{"compound": "the first intermediate in the aqueous cleavage of the Si-Si bond of Si(SiH3)2(OH)-SiH3 (a cluster model of silicon) by OH⁻ with N(CH3)4⁺", "system": "3 further explicit waters, etchant at 1 mol/L, its parts already together, associative path; at this point: adduct", "method": "ωB97M-V/SMD//B3LYP-D4", "Wiberg bond index of the Si–Si bond to the leaving group": 0.73, "IAO partial charge of the central Si [e]": 0.78, "charge of the departing Si atom in the intrinsic atomic orbital basis [e]": 0.14}
{"compound": "amorphous indium gallium zinc oxide with an atomic ratio of In:Ga:Zn = 1:3:6", "system": "O atom (bonded to 1 In and 3 Zn; 3.92 Å from the defect) at interstitial H (charge +1; as a hydroxyl; nearest metals Ga at 2.4 Å, Zn at 2.4 Å, Zn at 2.6 Å, Ga at 3.2 Å and Zn at 3.4 Å)", "method": "DFT-r2SCAN", "remark": "not checked against measurements; a learned potential made the glass; without the cell's charged background, about 0.2 eV higher per unit of positive charge; with the core hole its sign may differ", "O 1s binding energy shift in the initial-state approximation, relative to the O mean in the pristine film [eV]": 0.03, "ΔEB(O 1s, initial state) with respect to the same site in the defect-free cell [eV]": -0.01}
{"compound": "gas-phase dissociation TiCl(OEt)⁺ → Ti(OEt)⁺ + Cl", "method": "ωB97M-V//ωB97X-D3(BJ)", "remark": "not checked against measurements", "dissociation energy (T = 0 K) [eV]": 4.21}
{"compound": "bare Si(100), with buckled dimers (p(2×2))", "system": "N atom (bonded to 2 C and Sn, and to Si of the surface) of intact adsorbed Sn(NMe2)4, coverage 0.85 per nm²", "method": "r²SCAN ΔSCF on r²SCAN+rVV10 geometries", "remark": "not checked against measurements; at best metastable, as a reacted form is lower", "N 1s BE shift vs. N bonded to 2 C and Sn in Sn(NMe2)4(g) [eV]": 1.29, "initial-state contribution to the N 1s core-level shift relative to N bonded to 2 C and Sn in gas-phase Sn(NMe2)4 [eV]": 3.30, "final-state (screening) part of the N 1s shift (relative to N bonded to 2 C and Sn in gaseous Sn(NMe2)4) [eV]": -2.01}
{"compound": "aqueous etch step in which F⁻ breaks the Ge-O bond of Ge(OH)3-OH", "system": "3 further explicit waters, etchant at 1 mol/L, associative path", "method": "PBE0-D3(BJ)/SMD//B3LYP-D4", "remark": "this method missed its lab check", "activation free energy at 25 °C (largest rise from the reactants or any earlier minimum) [kJ mol⁻¹]": 66.6, "per-bond log10 TST rate (rate in s⁻¹) for 1 M etchant at T = 25 °C": 1.1}
{"compound": "gas-phase reaction AlH(CH3)2 + SiH3N(CH3)2 → AlH(N(CH3)2)(CH3) + SiH3CH3", "method": "transition-state theory with Eckart tunneling on PW6B95-D3(BJ)//ωB97X-D3(BJ)", "remark": "not checked against measurements; overstated, as the saddle lies below the reactants", "log10 of the high-pressure-limit rate constant (cm³ molecule⁻¹ s⁻¹) at 100 °C": -17.8, "log10 of the high-pressure-limit rate constant (cm³ molecule⁻¹ s⁻¹) at 200 °C": -17.5, "log10 of the high-pressure-limit rate constant (cm³ molecule⁻¹ s⁻¹) at 300 °C": -17.3, "log10 of the high-pressure-limit rate constant (cm³ molecule⁻¹ s⁻¹) at 400 °C": -17.1}
{"compound": "the gas-phase ligand exchange NbCl5 + AlH3 → NbHCl4 + AlH2Cl", "method": "r²SCAN-D4//ωB97X-D3(BJ)", "remark": "not checked against measurements", "ΔHTS (298 K, singlet, step 2 of 2, vs. separated reactants) [kJ mol⁻¹]": -100.7}
{"compound": "zinc-blende GaAs", "space_group": "F-43m", "system": "Na migration by the interstitial mechanism, path: the lowest for long-range travel, charge +1", "method": "DFT-r2SCAN", "remark": "this method missed its lab check", "lowest principal component of the activation elastic dipole tensor, transition state minus the orientation average of the ground state (positive if the crystal expands) [eV]": -3.1, "intermediate principal component of the activation elastic dipole, saddle point minus orientation-averaged ground state (positive if it expands the crystal) [eV]": 5.3, "largest eigenvalue of ΔPij = Pij(saddle) − ⟨Pij(ground state)⟩ averaged over orientations (positive for lattice expansion) [eV]": 5.3}
{"compound": "Si3N4", "space_group": "P63/m", "system": "β-Si3N4-type structure, in tension along [0001], other stresses relaxed", "method": "DFT-r2SCAN", "E_strain at tensile strain ε = 1% [meV per atom]": 1.7, "E_strain at tensile strain ε = 2.5% [meV per atom]": 10.3, "E_strain at tensile strain ε = 5% [meV per atom]": 39.1, "E_strain at tensile strain ε = 7.5% [meV per atom]": 83.6, "E_strain at tensile strain ε = 10% [meV per atom]": 141.1, "E_strain at tensile strain ε = 12.5% [meV per atom]": 208.9}
{"compound": "Mo", "space_group": "Im-3m", "system": "V solute substituting for Mo at the screw dislocation with Burgers vector 1/2⟨111⟩, Burgers vector 1/2⟨111⟩, line along ⟨111⟩, one defect per 8.1 Å of line", "method": "DFT-PBEsol", "shortest interatomic distance to V in the bulk crystal [Å]": 2.69, "Löwdin atomic charge on V (bulk) [e]": 0.31}
{"compound": "elementary step AlH(N(CH3)2)* → AlH* + N(CH3)2* over the Al/Co-terminated CoAl(110) slab", "method": "rev-vdW-DF2", "Al-N separation at the saddle point for the dissociating bond [Å]": 2.17, "imaginary frequency of the transition state (magnitude, rigid slab) [cm-1]": 39, "net QTAIM charge on the adsorbate in the transition state [e]": 0.38, "ZPE difference between transition state and initial state [eV]": -0.02}
{"compound": "180° domain wall parallel to (11-20) in ZnO (wurtzite, P6_3mc)", "system": "the armchair inversion boundary, at +1% biaxial strain across the polar axis", "method": "r²SCAN+rVV10", "remark": "not checked against measurements", "domain wall energy [mJ/m²]": 196.7, "activation energy per unit area for moving the entire domain wall one step [mJ/m²]": 115.6, "activationless field for motion of the whole domain wall at 0 K [MV/cm]": 15, "difference in polarization between the domains on either side of the wall [μC/cm2]": 161.4}
{"compound": "NH3* adlayer on Si–Ti-terminated C54-TiSi2(131) (cell axes a < b < c)", "system": "1.11 nm² cell", "method": "RPBE//rev-vdW-DF2", "remark": "not checked against measurements; at best metastable in rev-vdW-DF2; a forced packing, past saturation", "integral adsorption energy per adsorbate at 7.2 nm⁻² (negative if bound) [eV]": -0.04}
{"compound": "an α-In2Se3-type monolayer of In2S3", "system": "at -1% biaxial strain, relaxed from a polar start, fourfold metal below and sixfold above", "method": "DFT-PBEsol", "remark": "not checked against measurements; another form is lower than the polar one", "lattice constant [Å]": 3.822, "distance between the top and bottom atomic planes [Å]": 6.40, "height of the middle anion above the metals' mean [Å]": 0.384, "out-of-plane dipole moment per unit area P_2D (positive upward) [pC/m]": -13.42, "electrostatic potential offset of the upper vacuum from the lower vacuum [V]": -1.515, "mean in-plane 2D stress (positive if tensile) [N/m]": -1.15}
{"compound": "amorphous InGaZnO4 of low density (4.75 g/cm³)", "system": "O atom (bonded to 2 Ga and 1 Zn; 2.91 Å from the defect) at an O vacancy holding one H (charge -1; as H on metal; the missing O was bonded to 2 In and 1 Ga; nearest metals Ga at 1.7 Å, In at 1.9 Å, Ga at 3.3 Å, Zn at 3.6 Å and In at 3.7 Å)", "method": "DFT-r2SCAN", "remark": "not checked against measurements; a learned potential made the glass; it may ionize in a larger cell; metals trap two of the electrons, and in HSE06 such forms are almost never as stable as charge +1; without the cell's charged background, about 0.2 eV higher per unit of positive charge; with the core hole its sign may differ", "O 1s binding energy shift in the initial-state approximation, relative to the O mean in the pristine film [eV]": -0.05, "ΔEB(O 1s, initial state) with respect to the same site in the defect-free cell [eV]": 0.09}
{"compound": "a-SiO2 (4.1 OH/nm²)", "system": "N atom (in C6H16N, which has no bond to the surface; bonded to H and 3 C; donating an H bond to O) of reacted NEt3 (turned into C6H16N (with H from the slab, with no bond to the surface)), coverage 0.69 per nm²", "method": "PBEsol ΔSCF on r²SCAN+rVV10 geometries", "remark": "not checked against measurements; one small patch, and a learned potential made the glass; the surface is metastable, as it has a lower form; other products may be lower", "core-level N 1s binding-energy shift (relative to N bonded to 3 C in gaseous NEt3) [eV]": 2.63}